SnSe2 on PtS2 / r2SCAN+rVV10 / interlayer binding energy 13.6 meV/Å^2 / interface spacing 3.35 angstrom / interfacial dipole -0.0739 eV
wurtzite-structured ZnO(10−10) with a W(110) overlayer / r2SCAN+rVV10 (remark: this method failed a lab check: a work of adhesion's change between two substrates) / work of separation 2.36 J m⁻² / interfacial work of adhesion (bounded above by 2γ of the metal) 2.36 J m⁻² / contact angle (CA) 113 deg